Q: What does RPBE give for Zn diffusion along the Σ5 (310)[001] symmetric tilt grain boundary in fcc Rh (remark: the same calculation in r2SCAN missed its lab check; may depend on the cell's width)?
A: The Zn interstitial/interstitialcy migration energy, [1-30] direction is 0.69 eV.